crystal & symmetry & case & functional & remark & result \\
\hline
monoclinic Ca$_6$Ge$_2$SO & No. 12 & - & LDA & - & average volume per atom 23.3 Å^3/atom \\
cubic Mg$_4$HfN$_4$ & No. 215 & neutral Mg self-interstitial, 36-atom supercell, referenced to the pure elements & r2SCAN+rVV10 & doubtful: it includes the strain energy of another functional's geometry & ΔE$_f$ -0.90 eV \\
trigonal Cr$_3$NiSb$_4$(10$\bar{1}$0) & No. 164 & film 10.3 angstroms in thickness & PBEsol & - & total magnetic moment per atom 1.11 μB per atom \\
monoclinic HfSSe & No. 10 & isolated sheet, 4-layer & MS2 & - & ionization energy 5.97 eV \\
rhombohedral Cd$_2$TiSnO$_6$ & No. 146 & - & LDA & - & hole conductivity effective mass (directional harmonic mean) 1.169 mₑ; modulus of rigidity (Hill average) 50.11 GPa; Hill-averaged Young's modulus 136.3 GPa; frequency of the highest optical mode at Γ in the computed cell 661.2 1/cm; mixing energy relative to CdTiO$_3$ and CdSnO$_3$ in the R$\bar{3}$ structure 28.56 meV/atom; ν (Hill average) 0.360 \\
inverse Heusler Mn$_2$CoSi & - & neutral missing Mn atom (next to 4 Mn and 4 Si), 32-atom host supercell & PBE & doubtful & average DOS within approximately ±0.4 eV of the Fermi level 0.584 states/eV per atom; total magnetic moment per cell 23 Bohr magnetons; max. atomic spin moment m$_s$ 2.841 Bohr magnetons \\
NbWTe4 & P-6m2 & neutral tellurium vacancy (next to 3 Nb), 24-atom host supercell, chemical potentials taken from the elemental phases & PBEsol & doubtful: it includes the strain energy of another functional's geometry & ΔE$_f$ 2.02 eV \\
hexagonal YSeH & No. 187 & Bi substitutional on Se, 1 in every 8 substituted & r2SCAN & - & total magnetic moment per cell 0.926 Bohr magnetons; max. atomic spin moment m$_s$ 0.304 Bohr magnetons \\
orthorhombic Pd$_2$Si & No. 62 & neutral missing Pd atom (4-fold site), 24-atom cell, Pd-rich growth conditions & PBEsol & - & ΔE$_f$ 1.75 eV \\
monoclinic LaYTaNbO$_8$ & No. 5 & - & MACE-MPA-0 (machine-learned potential) & - & K$_0$ 128 GPa \\
cubic VNiP(110) & No. 216 & film 7.6 angstroms in thickness & PBE & - & work function φ 4.10 eV \\
tetragonal RbKNb$_2$O$_6$ & No. 123 & - & r2SCAN & - & average volume per atom 13.0 Å^3/atom \\
Mg3Cd & P63/mmc & (0001) surface, 10.2 Å film & WC & - & calculated energy band gap 0.00 eV \\
monoclinic Ni$_3$Sn$_4$(001) & No. 12 & film 15.0 angstroms in thickness & PBEsol & - & work function φ 4.38 eV \\
tetragonal NbN(110) & No. 109 & film 17.5 angstroms in thickness & PBE & - & surface energy γ 2.70 J/m² \\
tetragonal Al$_2$Cd(100) & No. 139 & film 7.6 angstroms in thickness & PBEsol & - & work function φ 4.10 eV \\